First-principles data

| compound | space group | theory | remark | result |
|---|---|---|---|---|
| AuCu3-type ThIn3 | - | r2SCAN meta-GGA | - | energy of formation -0.46 eV/atom |
| ZnO(10-10)/SiO2(110) (I-42d) | - | r2SCAN+rVV10 with HSE06 band edges | - | valence offset (film less substrate) 2.57 eV; conduction offset (film less substrate) -2.73 eV |
| Ba2Nb5O9(001) on an InAs(110) substrate | - | r2SCAN+rVV10 | - | shortest distance across 3.24 Å; interface dipole -2.52 eV |
| IrO2(100) on a rhombohedral Ga2O3(10-11) substrate | - | r2SCAN+rVV10 | this method failed a lab check: work of separation | work of separation 2.46 J/m² |
| CaCrO4(100)/Pd3P2S8(0001) | - | r2SCAN+rVV10 with HSE06 band edges | - | valence offset (film less substrate) -1.23 eV; conduction offset (film less substrate) -0.190 eV |
| F-43m ZnTe(110) on Pm-3m BaSnO3(100) | - | r2SCAN+rVV10 with HSE06 band edges | - | valence offset (film less substrate) 2.53 eV; conduction offset (film less substrate) 1.98 eV |
| Na3LuF6 | R3 | HSE06 hybrid DFT | - | theoretical least direct gap 8.63 eV |
| RbCl(100)/AgGaTe2(101) | - | r2SCAN+rVV10 with HSE06 band edges | - | valence offset (film less substrate) -2.56 eV; conduction offset (film less substrate) 2.68 eV |
| C2/m Al2O3(100) on I4mm BaSrTi2O6(110) [perovskite (100)] | - | r2SCAN+rVV10 with HSE06 band edges | - | valence offset (film less substrate) -0.0474 eV; conduction offset (film less substrate) 3.29 eV |
| polar orthorhombic ZrO2(100) on a triclinic HfZrO4(001) [baddeleyite (001)] substrate | - | r2SCAN+rVV10 | - | work of separation 3.47 J/m²; shortest distance across 2.15 Å; interface dipole 0.125 eV |
| YNi2(100) on an AlN(10-10) substrate | - | r2SCAN+rVV10 | - | shortest distance across 2.25 Å; interface dipole -0.631 eV |
| P42/mnm MgF2(110) on P42/nmc ZrO2(100) | - | r2SCAN+rVV10 | - | work of separation 0.805 J/m²; shortest distance across 2.03 Å; interface dipole 1.77 eV |